Calculated properties

Crystal; Space group; System; Method; Remark; Magnetic moment per atom [Bohr magnetons per atom]; experimental value
Sn₃U; P4/mmm, #123; +4.5% biaxial strain parallel to (110); r2SCAN; -; 0.0; -
CoMnC₂; Pm, #6; -; PBEsol; -; 0.6; -
NiCo₂Rh; Pmm2, #25; -0.75% biaxial strain parallel to (001); LDA; -; 1.1; -
Pd₄InCo; Pm, #6; -; PBEsol; -; 0.4; -
VNa₂S₂F; C2/m, #12; under +3.38% shear between [010] and [100]; LDA; -; 0.0; -
Sn2CrTe2F2; P-4m2; -; PBEsol; not the ground state; 0.0; -
nickel pyrovanadate; C2/c, #15; -; EV93; not the ground state; 0.4; -
Pt₆Co₅; Immm, #71; -; HSE06; doubtful: it relaxed to a cell whose proportions differ from the given one's by over 8%; 1.2; -
orthorhombic CuSrO₂; -; under uniaxial strain of -1% in the [010] direction; HISS; -; 0.2; -
1T-VTe2; P-3m1; +3% biaxial strain in the (0001) plane, other dimensions held; LDA+SOC; -; 0.3; -
Ni₅Pt₇; Pmm2, #25; +1% biaxial strain parallel to (010); HSE06; -; 0.6; -
α-ferric oxide; -; at 2.5 GPa; optB88-vdW+SOC; doubtful: the result may owe much to the strain of another method's geometry; 0.4; Fe2O3 (α (hematite), R-3c) at ambient pressure: saturation moment per atom 0.002 μB (in a saturating field, along perpendicular to [111], weak ferromagnetic moment of canted antiferromagnet)
Pd₃Co₅; R3m, #160; moments aligned ferromagnetically; r2SCAN+rVV10; -; 1.3; -
AlCo₈; I4/mmm, #139; moments aligned ferromagnetically; mBEEF; -; 1.4; -
Pd₃Co; R-3m, #166; at 5 GPa; OFR2; -; 0.7; Pd3Co (phase not stated) at ambient pressure: saturation moment per atom 0.85 μB (extrapolated to 0 K and infinite field, magnetic induction)
Sn₂FeBa₃O₉; P-3m1, #164; under uniaxial strain of -0.8% in the [11-20] direction; PBEsol; -; 0.3; -
Pt₇Mn; Cmmm, #65; -1.5% biaxial strain parallel to (001); PBEsol; -; 0.5; -
AgMn₄C₂As; P-6m2, #187; -; vdW-DF-cx; -; 1.0; -
β-cobalt tetraborate; -; moments aligned ferromagnetically; r2SCAN; -; 0.2; -
iron indium sulfide; I-4, #82; -; r2SCAN; -; 0.6; -
ScMn2Al4; I4/mmm; on the lattice of ScMn2Ga4; PBEsol; -; 0.4; -
CrZr₂Hf₂N₅; Immm, #71; moments aligned ferromagnetically; HISS; -; 0.3; -
D03 triiron silicide; -; ε = -4.5% along [111], all other strain components zero; r2SCAN; -; 1.5; unstrained Fe3Si (D0_3, Fm-3m): saturation moment per atom 1.15 μB (polycrystal, 300 K, MPMS magnetometry)
Ag2CrO2; P-3m1; spins up-up-down; TASK; -; 0.2; -
NiPd₄Co₅; P3m1, #156; ε = +2% along [1-100], all other strain components zero; r2SCAN; -; 1.2; -
Ni₂Co₃; P4/mmm, #123; +2.25% biaxial strain in (110), no Poisson relaxation; PBEsol; -; 1.3; unstrained Co0.6Ni0.4 (alloy, Fm-3m): saturation moment per atom 1.33 μB
PbCoFe; P6₃/mmc, #194; -; PBEsol; -; 1.1; -
AlTi₃Mn₂S₈; R-3m, #166; -; PBEsol+SOC; -; 0.5; -
Fe₄EuCaSi₄; Cmmm, #65; -3% biaxial strain parallel to (010); r2SCAN; -; 1.5; -
ScPd2Ni; P4/mmm; spins alternating (110) planes; PBEsol; -; 0.0; -
bismuth ferrite; R-3c, #167; -; r2SCAN; doubtful: two programs disagree under PBEsol; 1.0; BiFeO3 (perovskite): saturation moment per atom 0.01 μB (in a saturating field, 5 K, weak ferromagnetism of canted antiferromagnet, epitaxial film, SQUID magnetometry)
ULi₂S₃; C2/m, #12; -; r2SCAN; -; 0.3; -